Computed values

Calculations on Al2 Fe1 Rh3 [P4/mmm] (biaxially strained by -1.6% in the (001) plane) with GGA-PBEsol yield a volume per atom of 12.9 Å³/atom. With r2SCAN meta-GGA, we obtain for Al2 Cu1 In1 O4 [P6̄m2] a lowest zone-center optical phonon frequency (negative if imaginary) of 60.28 cm⁻¹. Calculations on PtFeCo6 [Cmmm] with r2SCAN meta-GGA yield a lowest zone-center optical phonon frequency (negative if imaginary) of 92.14 cm⁻¹. With SCAN, we obtain for As1 O6 Sb1 Sr1 [P312] ([11̄00]–[0001] shear strain: +4.5%) a strong-absorption onset (α = 10 μm⁻¹) of 4.805 eV, a R(589 nm) of 9.270 %, a real part of the complex refractive index at 589 nm of 1.875, a k (589 nm) of 0.000, a real part of the complex refractive index at 193 nm of 1.839 and a k (193 nm) of 0.485. With r2SCAN meta-GGA, we obtain for Cu3AuPd6 [C2] (on the lattice of Cu3AuAg6) an average nearest-neighbor distance of 2.760 Å and an avg. NN distance at the Pd site (12 neighbors) of 2.813 Å. Calculations on Mg6Ir4ZnCdSi4 [Cm] with GGA-PBEsol yield an enthalpy of formation of -0.55 eV per atom. With r2SCAN meta-GGA, we obtain for Al5Sb3Se3 [Pmm2] (+2.4% uniaxial strain along [010]) a volume per atom of 28.8 Å³/atom. Calculations on Mn2Fe9Co [P-6m2] with GGA-PBEsol (remark: doubtful) yield a volume per atom of 9.9 Å³/atom. Calculations on ordered Sn₀.₅Ge₀.₅Se [C2/m] with r2SCAN meta-GGA yield a unit-cell parameter a of 7.112 Å, a cell length b of 4.108 Å, a cell length c of 7.148 Å, a mass per unit volume of 5.886 g/cc, an average nearest-neighbor distance of 2.876 Å and a conventional unit cell angle β of 109.3 °. With SevenNet-0 (machine-learned potential), we obtain for Ga1 La1 Sn1 [P6/mmm] an enthalpy of formation of -0.57 eV per atom. Calculations on Al1 Pd3 [Fm3̄m] with AM05 yield a density of states within about 0.2 eV of the Fermi energy of 0.388 states/eV per atom and an average vF of 6.204 10⁵ m/s. Calculations on S5 Se3 Ta1 W3 [Cm] with GFN1-xTB (tight binding) yield a calculated VBM–CBM gap of 0.00 eV.